Computed values

hexagonal MgCu3Ga2 (P6_3/mmc, #194), (10-10) slab, film thickness 3.6 Å | r2SCAN | mean distance to the nearest neighbour 2.476 Å | distance between the film's outermost nuclei 3.297 Å | shortest distance between two atoms 2.365 Å